{"formula": "ZrSeS", "sg": "P-4m2", "case": "+1% uniaxial strain along [100]", "xc": "HSE06", "theoretical energy gap [eV]": 0.7, "lab value": "ZrSeS (P-3m1): band gap 1.46 eV (single crystal, n-type, approximate)"}